## Bi<sub>2</sub>Te<sub>3</sub> (bismuth(III) telluride), Sb<sub>Te</sub> (6-fold site) in a sheet, 1 in 21
PET-OMat-S (machine-learned potential) results
ΔE<sub>sub</sub>: 1.10 eV

## MoSiC2 in P-4m2, Nb substituting for Mo, 1 in 8
PBEsol results
ΔE<sub>sub</sub>: -0.73 eV